Simulation summary

At the HSE06 on r2SCAN geometries level, an O atom (of a hydroxyl; neighbours Zn at 2.01 Å (which has 4 O), Ga at 2.04 Å (5 O), Zn at 2.23 Å (5 O); H at 0.987 Å; 0.99 Å from the defect) at interstitial H (charge +1; as a hydroxyl; nearest metals In at 2.5 Å, Zn at 2.5 Å, Zn at 2.5 Å, Ga at 2.7 Å and Ga at 3.0 Å) in amorphous In-Ga-Zn-O (In:Ga:Zn = 3:1:2) (remark: such values missed their lab check; a learned potential made the glass) shows a ¹⁷O NMR quadrupolar coupling parameter C_Q of -4.99 MHz and an asymmetry η_Q of the quadrupole coupling tensor of 0.69.
According to LAK on r2SCAN geometries, an O atom (neighbours Ga at 1.81 Å (which has 4 O), Ga at 1.84 Å (4 O), Zn at 2.12 Å (5 O); 2.68 Å from the defect) at an O vacancy holding one H (charge +1; as H on metal; the missing O was bonded to 3 Ga; nearest metals Ga at 2.0 Å, Ga at 2.4 Å, Ga at 2.5 Å, Ga at 3.1 Å and Zn at 3.5 Å) in amorphous oxide of Ga and Zn in the atomic ratio 5:1 (remark: such values missed their lab check; a learned potential made the glass) has a ¹⁷O NMR quadrupolar coupling parameter C_Q of 4.87 MHz and an asymmetry η_Q of the quadrupole coupling tensor of 0.68.
At the r2SCAN meta-GGA level, an O atom (bonded to 2 Ga and 1 Zn; 2.78 Å from the defect) at interstitial H (charge -1; as H on metal; nearest metals Zn at 1.7 Å, Zn at 1.8 Å, Zn at 1.9 Å, Ga at 3.1 Å and Ga at 3.5 Å) in amorphous oxide of Ga and Zn in the atomic ratio 2:1 (remark: such values missed their lab check; a learned potential made the glass; usually not the lowest form at this charge; includes a lasting rearrangement of the glass) shows a ¹⁷O NMR quadrupolar coupling parameter C_Q of 5.71 MHz and an asymmetry η_Q of the quadrupole coupling tensor of 0.16.
According to HSE06 on r2SCAN geometries, an O atom (neighbours Zn at 1.97 Å (which has 4 O), In at 2.10 Å (5 O), In at 2.29 Å (7 O), In at 2.34 Å (6 O); 2.83 Å from the defect) at interstitial H (charge -1; as H on metal; nearest metals Ga at 1.6 Å, In at 2.2 Å, Ga at 3.0 Å, Zn at 3.0 Å and Ga at 3.3 Å) in amorphous In-Ga-Zn-O (In:Ga:Zn = 2:3:1) (remark: such values missed their lab check; a learned potential made the glass; usually not the lowest form at this charge; includes a lasting rearrangement of the glass) has a ¹⁷O NMR quadrupolar coupling parameter C_Q of 3.97 MHz and an asymmetry η_Q of the quadrupole coupling tensor of 0.27.
At the HSE06 on r2SCAN geometries level, an O atom (bonded to 1 In, 1 Ga and 2 Zn at 1.83 to 2.25 Å) in amorphous In-Ga-Zn-O (In:Ga:Zn = 2:1:2) (undefected host, quenched structure no. 3) (remark: such values missed their lab check; a learned potential made the glass) shows a ¹⁷O NMR quadrupolar coupling parameter C_Q of -2.63 MHz.
According to HSE06 on r2SCAN geometries, an O atom (bonded to 1 In and 3 Zn; 2.49 Å from the defect) at an O vacancy holding one H (charge -1; as H on metal; the missing O was bonded to 1 In and 3 Zn; nearest metals In at 1.9 Å, Zn at 1.9 Å, Zn at 2.3 Å, Zn at 2.4 Å and Zn at 3.6 Å) in amorphous oxide of In and Zn in the atomic ratio 1:2 (remark: such values missed their lab check; a learned potential made the glass; it may ionize in a larger cell; metals trap two of the electrons, and in HSE06 such forms are almost never as stable as charge +1) has a ¹⁷O NMR quadrupolar coupling parameter C_Q of -0.72 MHz.
At the LAK on r2SCAN geometries level, an O atom (bonded to 1 In, 1 Ga and 1 Zn; 3.09 Å from the defect) at an O vacancy holding two H (charge +2; as one H on metal and a hydroxyl; the missing O was bonded to 2 In and 1 Ga; nearest metals Ga at 1.9 Å, In at 2.1 Å, In at 2.2 Å, Ga at 3.2 Å and Ga at 3.2 Å) in amorphous In-Ga-Zn-O (In:Ga:Zn = 1:3:2) (remark: such values missed their lab check; a learned potential made the glass) shows a ¹⁷O NMR quadrupolar coupling parameter C_Q of 4.27 MHz.
At the HSE06 on r2SCAN geometries level, an O atom (bonded to 3 Ga at 1.84 to 1.97 Å) in glassy Ga2O3 (undefected host, quenched structure no. 2) (remark: such values missed their lab check; a learned potential made the glass; the sign means little, as η is near 1) shows a ¹⁷O NMR quadrupolar coupling parameter C_Q of 3.82 MHz.
At the HSE06 on r2SCAN geometries level, an O atom (bonded to 2 In and 2 Zn; 2.64 Å from the defect) at an O vacancy (charge +2; the missing O was bonded to 1 In and 4 Zn; nearest metals Zn at 2.0 Å, Zn at 2.0 Å, In at 2.3 Å, Zn at 2.8 Å and Zn at 2.9 Å) in amorphous oxide of In and Zn in the atomic ratio 1:3 (remark: such values missed their lab check; a learned potential made the glass; the sign means little, as η is near 1) shows a ¹⁷O NMR quadrupolar coupling parameter C_Q of -3.12 MHz.
At the HSE06 on r2SCAN geometries level, an O atom (bonded to 3 In and 1 Ga at 1.89 to 2.35 Å) in amorphous phase of InGaZnO4 (270 K/ps quench) (undefected host, quenched structure no. 1) (remark: such values missed their lab check; a learned potential made the glass) shows a ¹⁷O NMR quadrupolar coupling parameter C_Q of 1.97 MHz.
At the LAK on r2SCAN geometries level, an O atom (bonded to 2 In and 2 Zn; 3.17 Å from the defect) at an O vacancy (charge +2; the missing O was bonded to 1 In, 1 Ga and 2 Zn; nearest metals Zn at 2.3 Å, Zn at 2.3 Å, Ga at 2.9 Å, Ga at 3.2 Å and In at 3.7 Å) in amorphous In-Ga-Zn oxide (In:Ga:Zn = 4:2:3) (remark: such values missed their lab check; a learned potential made the glass; includes a lasting rearrangement of the glass) shows a ¹⁷O NMR quadrupolar coupling parameter C_Q of 2.62 MHz.
According to LAK on r2SCAN geometries, an O atom (bonded to 1 In, 1 Ga and 1 Zn; 3.90 Å from the defect) at an O vacancy (charge 0; the missing O was bonded to 2 In and 2 Zn; nearest metals Zn at 1.6 Å, Zn at 1.9 Å, In at 2.1 Å, In at 2.5 Å and Ga at 3.4 Å) in amorphous In-Ga-Zn oxide (In:Ga:Zn = 2:1:1) (remark: such values missed their lab check; a learned potential made the glass; the sign means little, as η is near 1) has a ¹⁷O NMR quadrupolar coupling parameter C_Q of 3.93 MHz.
According to HSE06 on r2SCAN geometries, an O atom (bonded to 1 Ga and 3 Zn at 1.90 to 2.21 Å) in amorphous In-Ga-Zn-O (In:Ga:Zn = 1:3:6) (undefected host, quenched structure no. 3) (remark: such values missed their lab check; a learned potential made the glass) has a ¹⁷O NMR quadrupolar coupling parameter C_Q of 4.74 MHz.
At the LAK on r2SCAN geometries level, an O atom (bonded to 1 In and 3 Zn; 3.25 Å from the defect) at an O vacancy (charge +2; the missing O was bonded to 2 In and 2 Zn; nearest metals In at 2.5 Å, Zn at 2.6 Å, Zn at 2.6 Å, Zn at 2.6 Å and In at 2.7 Å) in amorphous In-Ga-Zn-O (In:Ga:Zn = 5:1:6) (remark: such values missed their lab check; a learned potential made the glass) shows a ¹⁷O NMR quadrupolar coupling parameter C_Q of 3.20 MHz.
According to LAK on r2SCAN geometries, an O atom (bonded to 1 Ga and 2 Zn; 2.49 Å from the defect) at interstitial H (charge -1; as H on metal; nearest metals Ga at 1.7 Å, Zn at 1.8 Å, Zn at 2.7 Å, Ga at 3.0 Å and Ga at 3.1 Å) in amorphous In-Ga-Zn-O (In:Ga:Zn = 2:2:1) (remark: such values missed their lab check; a learned potential made the glass; usually not the lowest form at this charge) has a ¹⁷O NMR quadrupolar coupling parameter C_Q of 4.08 MHz.
According to LAK on r2SCAN geometries, an O atom (bonded to 1 In and 2 Zn; 3.11 Å from the defect) at an O vacancy holding one H (charge +1; as H on metal; the missing O was bonded to 1 In and 3 Zn; nearest metals Zn at 1.8 Å, In at 2.1 Å, Zn at 2.3 Å, Zn at 2.5 Å and Zn at 3.6 Å) in amorphous In-Ga-Zn oxide (In:Ga:Zn = 1:1:2) (remark: such values missed their lab check; a learned potential made the glass) has a ¹⁷O NMR quadrupolar coupling parameter C_Q of 4.44 MHz.
According to HSE06 on r2SCAN geometries, an O atom (bonded to 2 In and 1 Ga; to 3 In and 1 Ga without the defect; 2.27 Å from the defect) at an O vacancy (charge 0; the missing O was bonded to 2 In and 1 Ga; nearest metals In at 1.7 Å, In at 1.8 Å, Ga at 2.2 Å, In at 3.6 Å and Zn at 3.8 Å) in amorphous In-Ga-Zn-O (In:Ga:Zn = 10:1:1) (remark: such values missed their lab check; a learned potential made the glass; it may ionize in a larger cell) has a ¹⁷O NMR quadrupolar coupling parameter C_Q of 5.73 MHz.
According to LAK on r2SCAN geometries, an O atom (neighbours Zn at 2.00 Å (which has 3 O), Zn at 2.02 Å (5 O), In at 2.06 Å (5 O), In at 2.14 Å (5 O); 2.75 Å from the defect) at an O vacancy holding one H (charge +1; as H on metal; the missing O was bonded to 3 In and 1 Zn; nearest metals Zn at 1.9 Å, In at 2.2 Å, In at 2.6 Å, In at 2.7 Å and Zn at 2.7 Å) in amorphous oxide of In and Zn in the atomic ratio 1:1 (remark: such values missed their lab check; a learned potential made the glass) has a ¹⁷O NMR quadrupolar coupling parameter C_Q of -2.28 MHz and an asymmetry η_Q of the quadrupole coupling tensor of 0.76.
According to r2SCAN meta-GGA, an O atom (bonded to 4 Zn; 2.98 Å from the defect) at an O vacancy holding one H (charge -1; as H on metal; the missing O was bonded to 1 In, 1 Ga and 2 Zn; nearest metals Zn at 1.6 Å, In at 1.6 Å, Zn at 2.1 Å, Zn at 2.4 Å and Ga at 2.9 Å) in amorphous In-Ga-Zn-O (In:Ga:Zn = 1:1:4) (remark: such values missed their lab check; a learned potential made the glass; it may ionize in a larger cell; metals trap two of the electrons, and in HSE06 such forms are almost never as stable as charge +1) has a ¹⁷O NMR quadrupolar coupling parameter C_Q of -2.47 MHz and an asymmetry η_Q of the quadrupole coupling tensor of 0.73.
According to LAK on r2SCAN geometries, an O atom (bonded to 3 In and 1 Zn at 1.90 to 2.28 Å) in amorphous In-Zn oxide (In:Zn = 2:1) (defect-free, quenched sample 2) (remark: such values missed their lab check; a learned potential made the glass) has a ¹⁷O NMR quadrupolar coupling parameter C_Q of -0.83 MHz.
At the r2SCAN meta-GGA level, an O atom (bonded to 1 In, 1 Ga and 2 Zn; 3.75 Å from the defect) at interstitial H (charge +1; as a hydroxyl; nearest metals Zn at 2.4 Å, Zn at 2.5 Å, Zn at 2.7 Å, Ga at 3.1 Å and Ga at 3.1 Å) in amorphous In-Ga-Zn-O (In:Ga:Zn = 1:2:1) (remark: such values missed their lab check; a learned potential made the glass) shows a ¹⁷O NMR quadrupolar coupling parameter C_Q of -2.01 MHz and an asymmetry η_Q of the quadrupole coupling tensor of 0.75.
At the LAK on r2SCAN geometries level, an O atom (neighbours Zn at 1.93 Å (which has 4 O), Zn at 1.94 Å (4 O), Zn at 1.96 Å (4 O), Zn at 2.06 Å (5 O); 3.55 Å from the defect) at an O vacancy (charge 0; the missing O was bonded to 4 Zn; nearest metals Zn at 1.5 Å, Zn at 1.6 Å, Zn at 2.3 Å, Zn at 2.4 Å and Zn at 3.6 Å) in amorphous Ga-Zn oxide (Ga:Zn = 1:5) (remark: such values missed their lab check; a learned potential made the glass) shows a ¹⁷O NMR quadrupolar coupling parameter C_Q of -2.08 MHz and an asymmetry η_Q of the quadrupole coupling tensor of 0.79.
At the HSE06 on r2SCAN geometries level, an O atom (bonded to 3 In; 3.92 Å from the defect) at interstitial H (charge -1; as H on metal; nearest metals In at 2.0 Å, In at 2.0 Å, In at 2.6 Å, In at 2.8 Å and In at 3.4 Å) in glassy In2O3 (remark: such values missed their lab check; a learned potential made the glass; usually not the lowest form at this charge) shows a ¹⁷O NMR quadrupolar coupling parameter C_Q of 5.95 MHz.
At the r2SCAN meta-GGA level, an O atom (bonded to 1 In, 1 Ga and 1 Zn; 3.06 Å from the defect) at interstitial H (charge +1; as a hydroxyl; nearest metals Zn at 2.4 Å, Ga at 2.5 Å, In at 2.6 Å, In at 2.9 Å and Ga at 3.0 Å) in amorphous In-Ga-Zn-O (In:Ga:Zn = 3:2:1) (remark: such values missed their lab check; a learned potential made the glass) shows a ¹⁷O NMR quadrupolar coupling parameter C_Q of 5.24 MHz and an asymmetry η_Q of the quadrupole coupling tensor of 0.43.